First-principles data

We ran PBEsol on r2SCAN+rVV10 geometries on rocksalt MgO with 1 Zr_Mg and 2 Li_Mg per 16 f.u. (lowest arrangement found, stress-free, space group Cm, pseudocubic axes a ≤ b ≤ c) (remark: not checked against measurements) and found that its mean Z*aa(Zr) is 4.71 e, its bb component of the Born effective charge tensor averaged over Zr sites is 4.65 e, its site-averaged BEC of Zr along c is 4.69 e, its mean Z*aa(O) is -2.04 e, its bb component of the Born effective charge tensor averaged over O sites is -2.04 e and its site-averaged BEC of O along c is -2.04 e.